Calculated properties

CaAl2Sb (P4/mmm), on the lattice of CaIn2Sb
functional: DFT-PBEsol
remark: doubtful
Fermi velocity averaged over the Fermi surface: 6.901 10⁵ m/s

SiY2Zn (P4/mmm, no. 123)
functional: DFT-HSE06
Fermi velocity averaged over the Fermi surface: 4.761 10⁵ m/s

La2SiZn (P4/mmm, no. 123)
functional: DFT (LDA)
Fermi velocity averaged over the Fermi surface: 3.261 10⁵ m/s

L12 Pt3Ti (Pm-3m, no. 221)
functional: rMS-RPBEl
Fermi velocity averaged over the Fermi surface: 2.864 10⁵ m/s

NiAs-type TeZr
functional: DFT (LDA)
remark: doubtful
Fermi velocity averaged over the Fermi surface: 3.292 10⁵ m/s

GeZr (P63/mmc, no. 194), initially wurtzite
functional: SOGGA
remark: doubtful
Fermi velocity averaged over the Fermi surface: 4.545 10⁵ m/s

CdSc2Zr (P4/mmm, no. 123)
functional: DFT-r2SCAN
remark: doubtful
Fermi velocity averaged over the Fermi surface: 2.471 10⁵ m/s

GaTi2Zn (P4/mmm, no. 123), biaxially strained by +3.6% in the (001) plane, cell otherwise fixed
functional: TM
remark: doubtful
Fermi velocity averaged over the Fermi surface: 2.340 10⁵ m/s

Cu3Pt (Pm-3m, no. 221)
functional: r2SCAN-L
remark: doubtful
Fermi velocity averaged over the Fermi surface: 5.480 10⁵ m/s

AuSnSb (F-43m)
functional: AM05
Fermi velocity averaged over the Fermi surface: 6.777 10⁵ m/s

CoTa (Pm-3m, no. 221), (001) in-plane biaxial strain of -2%
functional: DFT-PBEsol
remark: not the ground state
Fermi velocity averaged over the Fermi surface: 3.118 10⁵ m/s
spin polarisation in the vicinity of the Fermi level: -12.71 %
maximum spin magnetic moment on a single atom: 0.886 μ_B
element-resolved orbital moment for the most magnetic element: 0.074 μ_B
⟨σ∥⟩ (tension positive): 3.070 GPa

SnTi3 (Pm-3m, no. 221), +2.25% shear, axes [110] and [001]
functional: DFT-HSE06
remark: doubtful
Fermi velocity averaged over the Fermi surface: 2.227 10⁵ m/s

AsS (P63/mmc, no. 194), at 4.5 GPa
functional: DFT (LDA)
remark: doubtful
Fermi velocity averaged over the Fermi surface: 9.288 10⁵ m/s

BaGeRhSr (R3m, no. 160), (0001) in-plane biaxial strain of -3%
functional: SCAN
remark: doubtful
Fermi velocity averaged over the Fermi surface: 2.755 10⁵ m/s

CoMo2Rh (P4/mmm, no. 123)
functional: DFT-PBEsol
Fermi velocity averaged over the Fermi surface: 5.127 10⁵ m/s
modulus of rigidity (Hill average): 144.6 GPa
E_VRH: 371.9 GPa
C11: 560.2 GPa
C12: 112.9 GPa
C13: 198.7 GPa

SrPdAs (P-6m2)
functional: DFT-r2SCAN
Fermi velocity averaged over the Fermi surface: 6.093 10⁵ m/s
modulus of rigidity (Hill average): 32.99 GPa
E_VRH: 85.75 GPa
C11: 146.1 GPa
C12: 77.27 GPa
C13: 36.06 GPa

In2NAs (R3m), on the lattice of In2NSb
functional: DFT-r2SCAN
remark: doubtful
Fermi velocity averaged over the Fermi surface: 3.370 10⁵ m/s

L12 AgPt3 (Pm-3m, no. 221), +1% uniaxial strain parallel to [110]
functional: WC
Fermi velocity averaged over the Fermi surface: 4.161 10⁵ m/s

NiCuIn2 (P-6m2)
functional: DFT-r2SCAN
remark: doubtful
Fermi velocity averaged over the Fermi surface: 5.553 10⁵ m/s

TaPdHg2 (P4/mmm), on the lattice of ZrPdHg2
functional: AM05
remark: doubtful
Fermi velocity averaged over the Fermi surface: 3.263 10⁵ m/s

Ga2NdSb (P4/mmm, no. 123)
functional: DFT-r2SCAN
remark: doubtful
Fermi velocity averaged over the Fermi surface: 2.898 10⁵ m/s

Cu3Mg (Pm-3m, no. 221), keeping the Cu3Ag lattice
functional: r2SCAN-L
remark: doubtful
Fermi velocity averaged over the Fermi surface: 10.40 10⁵ m/s

PrRbSe2 (R-3m, no. 166), at 1.5 GPa
functional: DFT-PBEsol
Fermi velocity averaged over the Fermi surface: 0.442 10⁵ m/s
spin polarisation in the vicinity of the Fermi level: 100 %
maximum spin magnetic moment on a single atom: 1.927 μ_B

AgAu (P4/nmm, no. 129)
functional: PBEsol+SOC
remark: doubtful
Fermi velocity averaged over the Fermi surface: 10.06 10⁵ m/s

PdSe (P63/mmc, no. 194)
functional: vdW-DF3-opt2
remark: doubtful
Fermi velocity averaged over the Fermi surface: 4.765 10⁵ m/s

HfSe (P63/mmc, no. 194)
functional: WC
remark: doubtful
Fermi velocity averaged over the Fermi surface: 4.462 10⁵ m/s

InSb (P63/mmc, no. 194), at 1 GPa
functional: WC
remark: doubtful
Fermi velocity averaged over the Fermi surface: 8.811 10⁵ m/s

Ni2PtTi (P4/mmm, no. 123)
functional: DFT-r2SCAN
Fermi velocity averaged over the Fermi surface: 2.617 10⁵ m/s

Zr2PbB (R-3m), on the lattice of Zr2GaB
functional: DFT-PBEsol
remark: doubtful
Fermi velocity averaged over the Fermi surface: 4.944 10⁵ m/s

AlPtRhRu (F-43m, no. 216)
functional: rVV10
Fermi velocity averaged over the Fermi surface: 1.899 10⁵ m/s

NbPt (P4/nmm, no. 129), keeping the NbCu lattice
functional: DFT-r2SCAN
remark: doubtful
Fermi velocity averaged over the Fermi surface: 4.993 10⁵ m/s

InMgSbSn (P4mm, no. 99), keeping the MgInSnBi lattice
functional: BLYP
Fermi velocity averaged over the Fermi surface: 8.115 10⁵ m/s